Computed values

With PET-OMat-S (machine-learned potential), we obtain for TiSiO4 (titanium orthosilicate) (P2/c, no. 13) a VRH shear modulus G of 112.9 GPa, an E_VRH of 293.6 GPa, a Hill-averaged Poisson ratio of 0.300, a vL (polycrystal) of 9.669 km/s, a polycrystalline shear wave velocity of 5.166 km/s and a Debye characteristic temperature from elastic data of 821.3 K.
With r²SCAN, we obtain for AgSeF6 (Fm-3m, no. 225) an electronic density of states near the Fermi level (within about 0.2 eV) of 0.156 states/eV per atom.